Task: estimate the DFT (r2SCAN) result for RbBa2AgHg2Se2S2F2 (021) [C2/m].
Answer: surface energy 0.34 J/m^2